First-principles data

We ran HSE on NbPt2Co (P4/mmm) and found that its D(E) averaged from about 0.2 eV below to about 0.2 eV above EF is 0.266 states/eV per atom, its average electron speed at the Fermi level is 3.906 10⁵ m/s, its shear modulus (VRH average) is 135.1 GPa, its isotropic Young's modulus in the Voigt–Reuss–Hill (VRH) scheme is 348.6 GPa, its C11 is 409.9 GPa and its C12 is 217.5 GPa.
We ran r²SCAN on TaIrP (Pnma) and found that its ΔEf is -0.69 eV atom⁻¹.
We ran r2SCAN+D3(BJ) on C8H10 (Pbca) ((100) in-plane biaxial strain of -4.5%) and found that its wavenumber of the lowest-lying optical phonon at the Brillouin zone centre (negative if imaginary) is 20.97 1/cm.
When CoRu2Ag (P4/mmm) is calculated with GGA-PBEsol (remark: doubtful), the magnetocrystalline anisotropy energy E_MCA (positive favors an easy axis) is -0.033 meV atom⁻¹ and the K_MCA (> 0 for an easy axis) is -0.398 MJ/m³.
We ran MACE-MPA-0 (machine-learned potential) on Ti13Fe3 (Amm2) (remark: without LO-TO splitting) and found that its highest phonon wavenumber at q = 0 (without LO–TO splitting) is 250 1/cm.
We ran rev-vdW-DF2 on ZrPt3Se6Te2 (P3m1) and found that its ΔEf is -0.60 eV atom⁻¹.
We ran GGA-PBEsol on Ga4AlBAs6 (P3m1) and found that its volume per atom is 21.5 Å3/atom.
When CaPbAl2O5 (Cm) is calculated with GGA-PBEsol, the ⟨dNN⟩ (Pb site, 8-fold coordination) is 2.616 angstrom.
We ran HSE on Rb3SiTe3 (C2/m) and found that its computed energy band gap is 2.59 eV.
We ran revTPSS on InGa6Sb7 (R3) (remark: doubtful: it includes the strain energy of another functional's geometry) and found that its ΔEf is -0.09 eV atom⁻¹.
When MnPd5 (Cmmm) is calculated with r²SCAN (remark: doubtful: it includes the strain energy of another functional's geometry), the ΔEf is -0.25 eV atom⁻¹.
When PbVS3 (Cmc21) (spins ferromagnetic) is calculated with GGA-PBEsol, the maximum local spin moment is 0.895 Bohr magnetons.
When Nb2Mn3Al (P4/mmm) (lattice parameters set to V2Mn3Al values) is calculated with PBEsol+DMFT, the maximum long-time d-shell magnetic moment in the paramagnetic phase is 1.072 Bohr magnetons, the largest instantaneous d-shell magnetic moment is 2.213 Bohr magnetons and the ratio of the quasiparticle effective mass to the band mass is 1.962.
When Ge2S2SeTe (Cm) (lattice parameters set to Sn2S2SeTe values) is calculated with DFT-LDA, the D(E) averaged from about 0.2 eV below to about 0.2 eV above EF is 0.194 states/eV per atom.
We ran GGA-PBEsol on Rb2AgBiF6 (Fm-3m) and found that its strong optical absorption onset E_onset at 10 μm⁻¹ is 3.065 eV, its R at 589 nm is 8.943 %, its refractive index at a wavelength of 589 nm is 1.853, its extinction coefficient k at 589 nm is 0.000, its refractive index at a wavelength of 193 nm is 1.653 and its extinction coefficient k at 193 nm is 0.606.
We ran LDA+U on FeBi3O7 (C2221) (remark: not the ground state) and found that its computed energy band gap is 0.00 eV.
When high-temperature trivanadium pentoxide (at 5 GPa) is calculated with GAM, the net magnetic moment μ is 0.62 μB per atom.
We ran PET-OMat-S (machine-learned potential) on Y5CoHg4 (P4/mmm) (at 0.5 GPa) and found that its volume per atom is 24.3 Å3/atom.
When Rb2TlPO4 (Imm2) (lattice parameters set to K2TlPO4 values) is calculated with r²SCAN, the strong optical absorption onset E_onset at 10 μm⁻¹ is 4.749 eV, the R at 589 nm is 8.948 %, the refractive index at a wavelength of 589 nm is 1.854, the extinction coefficient k at 589 nm is 0.000, the refractive index at a wavelength of 193 nm is 2.018 and the extinction coefficient k at 193 nm is 0.878.
When CdI2-type SiS2 (P-3m1) is calculated with r2SCAN+D3(BJ), the strong optical absorption onset E_onset at 10 μm⁻¹ is 4.096 eV, the R at 589 nm is 22.74 %, the refractive index at a wavelength of 589 nm is 2.823, the extinction coefficient k at 589 nm is 0.000, the refractive index at a wavelength of 193 nm is 3.587 and the extinction coefficient k at 193 nm is 1.898.
We ran r2SCAN+D3(BJ) on C6H4F8N2O6 (P-1) ((100)-plane biaxial strain: +1.6%, cell clamped out of plane) (remark: doubtful) and found that its orientationally averaged effective hole mass (harmonic average) is 7.551 m_0.
When ordered Mg0.125Zn0.875O (P3m1) is calculated with GGA-PBEsol, the orientationally averaged effective hole mass (harmonic average) is 0.534 m_0.
When Hg3ZnSTe3 (R3m) (+3.6% shear strain between [11-20] and [0001]) is calculated with MS0 (remark: doubtful: the gap is so narrow that the bands may be crossed or inverted), the computed energy band gap is 0.09 eV.
When Zr2WVS8 (Pmm2) is calculated with HSE06+D3(BJ), the net magnetic moment μ is 0.08 μB per atom.